Q: What does GFN1-xTB (tight binding) give for S substituting for Se (site 7 of 7) in Pt3ZrTeSe7 (space group P3m1) (1 in 21) (remark: doubtful: it relaxed to a cell whose proportions differ from the given one's by over 8%)?
A: The density of electronic states g(E) within roughly 0.4 eV on either side of the Fermi level is 0.656 states/eV per atom.

Q: What does r2SCAN give for a GeIrMgRu(110) slab (space group F-43m, No. 216) (film 8.5 angstroms in thickness)?
A: The mean nearest-neighbour distance is 2.576 angstrom, the separation of the film's two opposite outermost atomic planes is 7.169 angstrom and the minimum nearest-neighbour distance is 2.538 angstrom.

Task: estimate the r2SCAN+D3(BJ) result for an AlAu2Sc(110) slab (space group Fm-3m, No. 225) (film 4.6 angstroms in thickness).
Answer: work function Φ 4.09 eV

Task: estimate the SevenNet-0 (machine-learned potential) result for a NiTi2(100) slab (space group I4/mcm, No. 140) (film 11.9 angstroms in thickness).
Answer: surface energy 2.04 J m⁻²

Q: What does r2SCAN+rVV10 give for Mg12PSe11 (space group R3m, No. 160)?
A: The largest local magnetic moment (spin contribution) is 0.457 μB.

Task: estimate the r2SCAN result for an AgHfInPd(110) slab (space group F-43m, No. 216) (film 9.3 angstroms in thickness).
Answer: density of electronic states g(E) within roughly 0.2 eV on either side of the Fermi level 0.640 states/eV per atom

Task: estimate the MS0 result for OSc3Zn (space group Pm-3m, No. 221).
Answer: cell volume per atom 16.7 Å3/atom

Q: What does r2SCAN+rVV10 give for nickel at the gold position (Ni_Au) in AuCrPt6 (space group P4/mmm, No. 123) (1-in-4 replacement)?
A: The density of electronic states g(E) within roughly 0.4 eV on either side of the Fermi level is 1.023 states/eV per atom, the spin polarisation in the vicinity of the Fermi level is 24.11 %, the net magnetic moment of the simulation cell (spin only) is 12.42 μB and the largest local magnetic moment (spin contribution) is 2.917 μB.

Q: What does HSE06 give for bismuth at the tin position (Bi_Sn) (next to 1 Ge and 3 Sn) in Ge4Si3Sn5 (space group Cm, No. 8) (1-in-15 replacement) (remark: doubtful: it includes the strain energy of another functional's geometry)?
A: The energy of substitution is 0.71 eV.

Q: What does HSE06@PBE give for an AlAs3In2(010) slab (space group Imm2, No. 44) (film 6.3 angstroms in thickness)?
A: The VBM depth below vacuum is 5.35 eV.

Q: What does SCAN give for a neutral aluminum monovacancy (V_Al) (11-fold site) in Al5PtTi (space group P4/mmm, No. 123) (28-atom host supercell)?
A: The density of electronic states g(E) within roughly 0.4 eV on either side of the Fermi level is 0.433 states/eV per atom.

Task: estimate the PBEsol result for BGaSb2 (space group R3m, No. 160).
Answer: density of electronic states g(E) within roughly 0.4 eV on either side of the Fermi level 0.112 states/eV per atom

Task: estimate the r2SCAN+D3(BJ)-ATM result for Cu2LaSi2Y (space group P-3m1, No. 164).
Answer: E_f -0.72 eV atom⁻¹

Task: estimate the r2SCAN result for an IrMg2Si2(100) slab (space group P4/mbm, No. 127) (film 9.3 angstroms in thickness).
Answer: mean nearest-neighbour distance 2.484 angstrom, separation of the film's two opposite outermost atomic planes 8.148 angstrom and minimum nearest-neighbour distance 2.306 angstrom

Task: estimate the LDA result for niobium at the hafnium position (Nb_Hf) in half-Heusler HfIrSb (1-in-16 replacement) (remark: doubtful: the moment doesn't fit the electron count, so bands are partly filled on this k-mesh).
Answer: net magnetic moment of the simulation cell (spin only) 0.760 μB and largest local magnetic moment (spin contribution) 0.357 μB

Task: estimate the PBEsol result for a Bi2Sr6Zn(10-10) slab (space group P-62m, No. 189) (film 15.3 angstroms in thickness).
Answer: density of electronic states g(E) within roughly 0.2 eV on either side of the Fermi level 0.626 states/eV per atom

Task: estimate the HSE06 result for S substituting for O (next to 2 Ga and 1 Ge) in α-Ga4GeO8 (space group C2/m) (6.25% S).
Answer: cell length a 12.45 angstrom, lattice parameter b 3.038 angstrom, c-axis lattice parameter 9.336 angstrom, mean distance between the dopant and its 3 nearest neighbours 2.236 angstrom and volume change per atom 5.119 %

Task: estimate the r2SCAN result for a zeta′-Au5Sn(10-10) slab (film 7.4 angstroms in thickness).
Answer: work function Φ 4.82 eV

Task: estimate the r2SCAN-L result for O8Si3Sn (space group P3, No. 143) (remark: doubtful: the cell and its end members may not have kept one structure).
Answer: energy of mixing ΔE_mix (reference states: SiO2 and SnO2, both in space group P6322) 10.33 meV atom⁻¹

Task: estimate the HSE06 result for As3Ga3InP (space group P1, No. 1).
Answer: calculated largest energy gap near the Fermi level 0.987 eV and calculated energy separation between the highest filled and lowest empty states 0.987 eV

Q: What does LDA give for an atomically thin sheet of Ge2SeTe (space group Pmc21, No. 26) (1L)?
A: The electron affinity (EA) is 3.68 eV.

Q: What does M08-HX give for Na5AgAs2S8 (space group Pm)?
A: The absorption edge at α = 10 μm⁻¹ is 5.519 eV, the R(589 nm) is 8.790 %, the real refractive index (589 nm) is 1.843, the real refractive index (193 nm) is 2.108 and the 193 nm extinction coefficient is 0.430.

Q: What does PBEsol give for nickel at the platinum position (Ni_Pt) (9-fold site) in AlHfPt (space group P-62c, No. 190) (1-in-12 replacement)?
A: The density of electronic states g(E) within roughly 0.4 eV on either side of the Fermi level is 0.411 states/eV per atom.

Q: What does MVS give for Nb2Sn (space group I4/mmm, No. 139)?
A: The calculated Eg is 0.00 eV.